| crystal | symmetry | theory | remark | magnetic moment [μB per atom] |
|---|---|---|---|---|
| orthorhombic EuCdGeSe4 | Ama2, orthorhombic | revPBE+D3 | in its own antiferromagnetic order | 0.00 |